Calculated properties

CdSnSTe (Pmm2), on the lattice of CdHgSTe by PBEsol -> DOS near EF (about ±0.2 eV) 0.167 states/eV per atom, Fermi velocity averaged over the Fermi surface 3.816 10⁵ m/s